Calculated properties

We ran rev-vdW-DF2//r²SCAN+rVV10 on the reaction SiH2(g) + Cl* → SiH2Cl* (insertion in a surface bond) at a surface Si atom that is rebonded to a step on Si(001)-(2×1)-Cl surface with SB steps (rebonded) (4.73 nm² cell) (remark: not checked against measurements; a higher saddle may lie on the way) and found that its ΔE‡ (from the adsorbed state) is 1.10 eV.

We ran HSE06-D3(BJ)//r²SCAN+rVV10 with a CCSD(T) cluster correction on the etch step (*O)3SiH + HF(g) + NH3(g) → (*O)3SiF + H2(g) + NH3(g) (HF replacing H, with NH3 as the proton's relay) on α-cristobalite SiO2(101) with 4.9 Si-H per nm² (1.63 nm² cell) (remark: r2SCAN+rVV10 missed its lab check on barriers; a higher saddle may lie on the way; the saddle covers only a later part of the step) and found that its barrier height ΔE‡ above the adsorbed pre-reaction complex is 0.84 eV and its transition-state energy minus the sum of the isolated reactant energies is 0.05 eV.